DFT results

r2SCAN meta-GGA gives IrPdSi2 (Pmm2) a formation energy from the elements of -0.49 eV atom⁻¹.
r2SCAN meta-GGA gives chromium sulfur bromide (Pmmn, No. 59) (remark: doubtful: it includes the strain energy of another functional's geometry) a formation energy from the elements of -1.16 eV atom⁻¹.
DFT (PBEsol) predicts that neodymium chromite (Pm-3m, No. 221) (remark: not the ground state) has a formation energy from the elements of -2.72 eV atom⁻¹.
DFT (PBEsol) predicts that K2Hg3Si2S8 (C2) has a formation energy from the elements of -0.70 eV atom⁻¹.
MACE-MPA-0 (machine-learned potential) predicts that ordered W$_{0.5}$Mo$_{0.5}$S$_{1.5}$Se$_{0.5}$ (P3m1, No. 156) (remark: doubtful: it includes the strain energy of another functional's geometry) has a formation energy from the elements of -0.76 eV atom⁻¹.
r2SCAN meta-GGA gives MoSi$_{8}$TiZr$_{2}$ (Amm2, No. 38) a formation energy from the elements of -0.46 eV atom⁻¹.
MACE-MPA-0 (machine-learned potential) gives L10 NiFe (P4/mmm) (started as Cmmm) a formation energy from the elements of -0.05 eV atom⁻¹.
DFT (PBEsol) gives RhRu (P-6m2, No. 187) a formation energy from the elements of 0.02 eV atom⁻¹.